delafossite CoO2Pd, (11-20) surface plane, 4.2 Å thin film by PBE => density of states within about 0.2 eV of the Fermi energy 0.960 states/eV per atom
Zr2N2O, (001) film, about 8 Å thick (on the ordered crystal's own axes), with S for the outermost O by AM05 => density of states within about 0.2 eV of the Fermi energy 0.088 states/eV per atom
Cd (cadmium) (I4/mmm), (001) surface plane, 13.1 Å thin film by PBEsol => density of states within about 0.2 eV of the Fermi energy 0.444 states/eV per atom
Al5Cu2 (P-1), (010) surface plane, 11.3 Å thin film by PBE => density of states within about 0.2 eV of the Fermi energy 0.344 states/eV per atom
B4Cr3 (Immm), (100) surface plane, 4.4 Å thin film by LDA (remark: doubtful) => density of states within about 0.2 eV of the Fermi energy 0.813 states/eV per atom
CsCl-type LiAg (Pm-3m), (110) surface, 6.7 Å film by PBE => density of states within about 0.2 eV of the Fermi energy 0.301 states/eV per atom
tetragonal iron(II) sulfide, nanosheet, 5-layer-thick film by rVV10 (remark: doubtful) => density of states within about 0.2 eV of the Fermi energy 0.534 states/eV per atom
FeCoNiAl (P4mm), (110) surface, 8.1 Å film by PBEsol => density of states within about 0.2 eV of the Fermi energy 0.585 states/eV per atom, spin polarisation in the vicinity of the Fermi level -31.96 %, largest local spin magnetic moment μ_spin 2.824 μB
NbPdS6Ta (Cm), nanosheet, 2-layer-thick film by rev-vdW-DF2 => density of states within about 0.2 eV of the Fermi energy 0.163 states/eV per atom
S2TaTi (Imm2), (100) surface plane, 8.2 Å thin film by PBE => density of states within about 0.2 eV of the Fermi energy 0.815 states/eV per atom
AlGaTi2 (Pmmm), (110) surface plane, 4.6 Å thin film by PBE => density of states within about 0.2 eV of the Fermi energy 1.637 states/eV per atom
C2HfZr (R-3m), (10-10) surface plane, 5.7 Å thin film by PBE => density of states within about 0.2 eV of the Fermi energy 0.645 states/eV per atom